| formula | system | functional | remark | result |
|---|---|---|---|---|
| gaseous CHI3 | name: triiodomethane | ωB97X-D3(BJ) | - | zero-point energy 0.475 eV; lowest harmonic wavenumber 106 cm-1; highest harmonic wavenumber 3217 cm-1 |
| gaseous W(CO)(NH3)⁻ | quartet, anion of: ammine(carbonyl)tungsten | ωB97X-D3(BJ) | - | zero-point energy 1.181 eV; lowest harmonic wavenumber 62 cm-1; highest harmonic wavenumber 3499 cm-1 |
| gaseous Pd(acac) | name: (acetylacetonato)palladium | ωB97X-D3(BJ) | - | zero-point energy 3.074 eV |
| gaseous WPhF5⁻ | doublet, anion of: pentafluoro(phenyl)tungsten | ωB97X-D3(BJ) | - | zero-point energy 2.747 eV |
| gaseous Ti(NMe2)2(OH)2⁺ | doublet, cation of: bis(dimethylamido)dihydroxotitanium | ωB97X-D3(BJ) | - | zero-point energy 5.158 eV |
| gaseous SiBr(NMe2)2⁻ | singlet, anion of: bromobis(dimethylamido)silicon | ωB97X-D3(BJ) | - | zero-point energy 4.522 eV |
| gaseous TeOCl | name: chlorooxotellurium | ωB97X-D3(BJ) | - | zero-point energy 0.091 eV |
| gaseous TiF(OH) | name: fluoro(hydroxo)titanium | ωB97X-D3(BJ) | - | zero-point energy 0.392 eV |
| gaseous PbCl⁻ | triplet, anion of: lead monochloride | ωB97X-D3(BJ) | - | zero-point energy 0.015 eV; harmonic wavenumber 235 cm-1 |
| gaseous Pt(PF3)2 | name: bis(trifluorophosphine)platinum | ωB97X-D3(BJ) | - | zero-point energy 0.577 eV |
| gaseous SnH2(SiH3) | name: dihydrido(silyl)tin | ωB97X-D3(BJ) | - | zero-point energy 1.013 eV; lowest harmonic wavenumber 100 cm-1; highest harmonic wavenumber 2255 cm-1 |
| gaseous MoCl4(NCMe)⁻ | quartet, anion of: (acetonitrile)tetrachloromolybdenum | ωB97X-D3(BJ) | - | zero-point energy 1.412 eV |
| gaseous NiCpF⁺ | doublet, cation of: (cyclopentadienyl)fluoronickel | ωB97X-D3(BJ) | - | zero-point energy 2.319 eV |
| gaseous i-C3F7 | name: heptafluoroisopropyl radical | ωB97X-D3(BJ) | - | zero-point energy 1.008 eV |
| gaseous Cr(OH) | name: hydroxochromium | ωB97X-D3(BJ) | - | zero-point energy 0.319 eV |
| gaseous WF2Cl | name: chlorodifluorotungsten | ωB97X-D3(BJ) | - | zero-point energy 0.136 eV |
| gaseous GeH⁻ | triplet, anion of: germylidyne radical | ωB97X-D3(BJ) | - | zero-point energy 0.108 eV; harmonic wavenumber 1750 cm-1 |
| gaseous W(NH2)3 | name: triamidotungsten | ωB97X-D3(BJ) | - | zero-point energy 2.046 eV |
| gaseous GeF4(NH3)⁻ | doublet, in loosely held pieces, anion of: amminetetrafluorogermanium | ωB97X-D3(BJ) | - | zero-point energy 1.203 eV |
| gaseous Ta(NtBu)Br3 | name: tribromo(tert-butylimido)tantalum | ωB97X-D3(BJ) | - | zero-point energy 3.541 eV |
| gaseous Ru(allyl)Cl(CO)3⁻ | doublet, rearranged, anion of: (allyl)tricarbonylchlororuthenium | ωB97X-D3(BJ) | - | zero-point energy 2.610 eV |
| gaseous Y(MeCp)3⁻ | doublet, anion of: tris(methylcyclopentadienyl)yttrium | ωB97X-D3(BJ) | more diffuse functions might bind the anion more | zero-point energy 9.096 eV |
| gaseous Fe(CO)3(CNMe)⁻ | doublet, anion of: tricarbonyl(methyl isocyanide)iron | ωB97X-D3(BJ) | - | zero-point energy 1.951 eV |
| gaseous NbCl2 | name: niobium dichloride | ωB97X-D3(BJ) | - | zero-point energy 0.052 eV |